DFT results

We ran r2SCAN meta-GGA on Rh₅AgP (space group P4/mmm, No. 123) (lattice parameters set to Pd₅AgP values) and found that its mean distance to the nearest neighbour is 2.511 Å and its mean distance from the Rh site to its first shell of neighbours is 2.664 Å.